Computed values

Compound & Space group & System & Method & Remark & Result \\
\hline
displacement of 3 H₂O from [Cd(H₂O)₇]²⁺(aq) by C₂H₄NO₂⁻(aq) to form [Cd(C₂H₄NO₂)(H₂O)₄]⁺(aq) & - & ligand, in any protonation state: glycinate & r2SCAN-D4/SMD//B3LYP-D4 with no outer waters & the same calculation in ωB97M-V/SMD missed its lab check; the method's mean absolute error on like measurements is 8.8 log units & log10 of the binding constant at 25 °C 12.3 \\
InGaZnO₄ (amorphous, quench rate = 270 K/ps) & - & O atom (neighbours Ga at 1.96 Å (which has 4 O), Zn at 2.04 Å (4 O), Zn at 2.05 Å (4 O), In at 2.12 Å (5 O); 2.32 Å from the defect) at an O vacancy (charge +2; the missing O was bonded to 2 In and 1 Zn; nearest metals Zn at 2.0 Å, In at 2.5 Å, In at 2.6 Å, Zn at 2.8 Å and Zn at 3.0 Å), convolved with a 1 eV broadening function, energies calibrated on the observed peak of ZnO & LAK with a full core hole on r2SCAN geometries & not checked against measurements; a learned potential made the glass; includes a lasting rearrangement of the glass & peak cross-section of the O K-edge absorption (1st of 2 peaks) 1.07 Mb; peak cross-section of the O K-edge absorption (2nd of 2 peaks) 1.11 Mb \\
layered hexagonal (held flat) Al0.75Sc0.25N with Lu on 2.08% of the cation sites & - & stress-free, one quasi-random Al35Sc12LuN48 cell & r2SCAN+rVV10 & - & effective coordination number of N 4.6; mean bond length of N 2.002 Å \\
TMA adsorbed on Si(100)-(2×1) with one Br on each dimer atom & - & molecularly adsorbed at 0.85 per nm² & ωB97M-V//r2SCAN+rVV10 & not checked against measurements; counts from the monomer, though the vapour can be largely dimers; at best metastable, as a reacted form is lower in r2SCAN+rVV10 & adsorption energy (negative if bound) -0.48 eV \\
the fifth transition state in the aqueous cleavage of the Si-N bond of SiF3-N(SiH3)2 (a cluster model of silicon nitride) by HF with acetic acid & - & 3 further explicit waters, etchant at 1 mol/L, its parts already together, associative path; at this point: Si-N breaks & B3LYP-D4/C-PCM & - & Si-N distance (bond to the leaving group) 2.908 Å; magnitude of the imaginary frequency 47 cm-1 \\
fault with a displacement of approximately [0.65 -0.65 0.5] that started as the 1/2[1 1̄ 1] antiphase boundary on the (1 1 0) plane of CsCl-type OsAl & - & - & r²SCAN & it slid to another displacement vector as it relaxed & radius of the largest interstitial hole, to the nearest nucleus 1.82 Å \\
Mo(NH)I₃* dissociation to Mo(NH)I₂* and I* on the Mo/N termination of β-Mo₂N(001) & - & - & r2SCAN+rVV10//rev-vdW-DF2 & the same calculation in rev-vdW-DF2 missed its lab check; the program warned about an electronic state & activation barrier from the adsorbed reactant 0.00 eV \\
gas-phase dissociative electron attachment e⁻ + Mo(NtBu)2H → Mo(NtBu)2 + H⁻ & - & - & ωB97M-V//ωB97X-D3(BJ) & not checked against measurements; a ground state's spin is unsure & thermochemical threshold energy at 0 K 2.37 eV \\
α-quartz silicon dioxide & - & Sn-O pair (Sn_Si–Oᵢ), charge +2, spin 1, about C1 symmetry, nucleus: O with 2 Si at 1.61 to 1.62 Å, 2.82 Å from the atom with the most spin & PBEsol on HSE06 geometries & - & isotropic ¹⁷O hyperfine coupling a -0.94 MHz; axial ¹⁷O hyperfine coupling b (A∥ = a + 2b) -1.88 MHz; quadrupole coupling eQVzz/h of ¹⁷O -5.06 MHz; net spin on the atom (in its Voronoi cell) 0.020 electrons \\
R3m InGaZnO₄ with Sb substituted for 6.25% of the Zn atoms (7.7×10²⁰ cm⁻³) & - & crystalline, separate Ga and Zn layers, periodic dopants (q = 0, site sym. m), undoped r2SCAN cell, w/o SOC & TASK on r2SCAN geometries & not checked against measurements & Fermi level above the conduction band edge (undoped host with as many electrons in jellium) 0.925 eV \\
a shorted capacitor of tetragonal (P4mm) PbTiO3 (001) between Pd(001) electrodes & - & 17 cation planes thick, ending in TiO2, fcc Pd strained to fit the film, abrupt single-domain model & spin-polarized r2SCAN+rVV10 on geometries relaxed without spin & the same calculation in r2SCAN+rVV10 missed its lab check; carriers spilled into the film in r2SCAN+rVV10, so barriers and fields reflect a pinned band edge, not the interface; includes any change in the interface's bonding & change in the electron barrier on polarization switching (pointing away from the electrode minus toward it) 1.18 eV \\
a shorted capacitor of wurtzite GaN (0001) between Ag(111) electrodes & - & 8 cation planes thick, fcc Ag strained to fit the film, abrupt single-domain model, at the interface that the polarization points toward & r2SCAN+rVV10 & not checked against measurements & areal density of contacts from the film's Ga to the electrode's Ag 22.8 per nm²; shortest length of contacts from the film's Ga to the electrode's Ag 2.60 Å; mean length of contacts from the film's Ga to the electrode's Ag 2.81 Å \\
wet-etch step in which aqueous HF₂⁻ and NH₄⁺ together break the In-O bond of the In₂O₃ model In(OH)₂(H₂O)-OIn(OH)₂(H₂O) & - & reactants plus 3 explicit H2O, preformed etchant complex conc. 1 M, incoming group attaches to the metal first & ωB97M-V/SMD//B3LYP-D4 & this method missed its lab check; rough, as its top isn't a saddle; the metal has fewer neighbors than in many solids, so may react far more easily than its film; the metal may hold too few waters; ωB97M-V's barriers on metals are below measured ones; forms with a further bridge, which can be much lower, were left out & gas-phase electronic part of the Gibbs energy barrier at 25 °C 103.8 kJ/mol; continuum solvation part of the Gibbs energy barrier at 25 °C -55.7 kJ/mol; zero-point part of the Gibbs energy barrier at 25 °C 2.2 kJ/mol; thermal enthalpy part of the Gibbs energy barrier at 25 °C 0.0 kJ/mol; entropic (-TΔS) part of the Gibbs energy barrier at 25 °C -2.7 kJ/mol \\
NH₃ adsorbate on NH₂/NH-terminated β-Si₃N₄(101̄0) (4.5 NH₂ nm⁻², 4.5 NH nm⁻²) & - & molecularly adsorbed at 0.76 per nm² & rev-vdW-DF2//r2SCAN+rVV10 & not checked against measurements & adsorption energy (negative if bound) -0.38 eV \\
SiCl₄/InP(100)-(2×2), P dimers with one H apiece & - & molecularly adsorbed at 0.72 per nm² & r2SCAN+rVV10 & at best metastable, as a reacted form is lower in r2SCAN+rVV10 & deformation energy of the surface 0.00 eV; deformation energy of the adsorbate 0.01 eV; interaction energy of the deformed adsorbate and surface -0.49 eV; nonlocal dispersion term of the adsorption energy -0.34 eV; zero-point energy change on adsorption 0.01 eV; highest harmonic wavenumber of the adsorbate 619 cm-1 \\
amorphous In-Ga-Zn oxide (In:Ga:Zn = 2:1:2) & - & Zn atom (bonded to 5 O; 3.64 Å from the defect) at interstitial H (charge -1; as H on metal; nearest metals Ga at 1.7 Å, Ga at 1.8 Å, In at 2.7 Å, Zn at 3.0 Å and Ga at 3.3 Å) & LAK on r2SCAN geometries & such values missed their lab check; a learned potential made the glass; usually not the lowest form at this charge & quadrupole coupling C_Q of ⁶⁷Zn -15.8 MHz \\
supported Pt_5 cluster on bare α-Al₂O₃(0001) & - & most favorable adsorption geometry found, cluster unreacted with the surface & r2SCAN+rVV10 & this method missed its lab check; the flat form isn't level & binding energy per atom against isolated adatoms (positive if bound) 1.77 eV; energy to detach one atom as an isolated adatom 2.10 eV; energy per atom relative to the bulk metal 1.90 eV; binding energy per atom against free atoms (positive if bound) 4.21 eV; energy to split into adsorbed clusters of 3 and 2 atoms 2.56 eV \\
V_O + Cl near the interface of a-SiO₂ on a-InGaZnO₄ (model 2) & - & at a depth of 6.6 Å in amorphous InGaZnO₄ from interface 1 & HISS & one site in one model; a nearby site is lower; a lower state of another sort isn't counted; a lower structure may be missing; not checked against measurements & passivation reaction energy (negative if exothermic) exchanging atoms with Cl2 molecules (Fermi level at mid-gap of amorphous InGaZnO4) -1.93 eV; passivation reaction energy (negative if exothermic) from HCl, releasing 1/2 H2 (Fermi level at mid-gap of amorphous InGaZnO4) -0.91 eV \\
Mg/Zr co-substituted wurtzite AlN with cation-site fractions of 4.17% Mg and 4.17% Zr & - & zero stress, one Al₄₄Mg₂Zr₂N₄₈ special quasirandom structure (SQS) & r2SCAN+rVV10 & - & mean Bader charge of Al 2.50 e; mean Bader charge of Mg 1.69 e; mean Bader charge of Zr 2.31 e; mean Bader charge of N -2.46 e \\
the reaction Si2H6* → 2 SiH3* on Mo(110) precovered with 8.0 O per nm² & - & 1.12 nm² cell & optB88-vdW//rev-vdW-DF2 & the same calculation in rev-vdW-DF2 missed its lab check on clean surfaces' barriers; the layer rearranges into a higher form than its reference, and a lower one may exist; an adsorbate has partly split; an adsorbed state may be short-lived; it may split as it lands & activation barrier from the adsorbed reactant 0.44 eV \\
Σ43 (335)[1-10] symmetric tilt grain boundary in bcc Ta & - & - & r²SCAN & not checked against measurements & work of cleaving the perfect crystal on the boundary's planes 5.89 J/m² \\
Si (Fd-3m) with In on 1.85% of the Si sites (9.2×10²⁰ cm⁻³) & - & periodic array of neutral dopants, at the undoped r2SCAN lattice, no spin-orbit coupling & LAK on r2SCAN geometries & not checked against measurements; its carriers are neither clearly free nor bound & shift of the conduction band edge on doping (aligned at the host's cores) 0.057 eV; spectral weight kept by the conduction band edge 97 %; share of the conduction band edge on In 1.9 % \\
W (110), bare & - & bis(tert-butylimido)bis(dimethylamido)molybdenum adsorbed on a full inhibitor layer of butanethiol (bound by BuSH → C4H9* + S* + ½ H2; 2.7 per nm²), 1.48 nm² surface unit cell & transition-state theory on rev-vdW-DF2//r2SCAN+rVV10 & not checked against measurements; the inhibitors move aside, over an unknown barrier; with estimated vibrations & log10 of the rate constant of molecular desorption in s⁻¹ (150 °C) 12.3 \\
rutile titania & P4₂/mnm & missing Ti atom, charge 0, spin 1, about C1 symmetry, nucleus: O with 3 Ti at 1.93 to 2.05 Å, 2.65 Å from the atom with the most spin & r2SCAN on HSE06 geometries & the state is in doubt; in a test radical the isotropic part was over 25% off the all-electron value & isotropic ¹⁷O hyperfine coupling a -3.24 MHz; axial ¹⁷O hyperfine coupling b (A∥ = a + 2b) -2.38 MHz \\